Compound & Space group & System & Method & Remark & Surface energy [J/m2] \\
\hline
tetragonal Sr2SnO4 (strontium orthostannate) & P42/ncm & (100) surface plane & r2SCAN meta-GGA & - & 1.1 \\
monoclinic Mg2Cd2Te3Se(010) surface & Cm & - & r2SCAN+rVV10 & - & 0.4 \\
Rh16Pt7Cu & Cm & (001) surface & r2SCAN meta-GGA & - & 2.4 \\
monoclinic scandium selenide ScSe2(001) surface & C2/m & - & r2SCAN meta-GGA & - & 0.4 \\
MgGa2Te4 & I-4 & (101) surface & r2SCAN+rVV10 & may be polar & 0.5 \\
rhombohedral Fe-Co compound Fe6Co(10-17) surface & R-3m & - & r2SCAN meta-GGA & - & 2.6 \\
tetragonal Re-Al compound Re2Al(107) surface & I4/mmm & - & RPBE & - & 2.7 \\
orthorhombic Mo-Pt compound MoPt2(110) surface & Immm & - & RPBE & - & 1.8 \\
cubic yttrium scandium oxide YSc3O6(111) surface & Ia-3 & - & r2SCAN+rVV10 & - & 1.2 \\
m-lithium zirconate(11-1) surface & - & - & r2SCAN+rVV10 & - & 1.3 \\
tetragonal Nb3Ge (niobium-germanium) & P42/n & (130) surface plane & r2SCAN meta-GGA & - & 2.2 \\
orthorhombic molybdenum nitride Mo4N3(121) surface & Imm2 & - & r2SCAN meta-GGA & - & 2.5 \\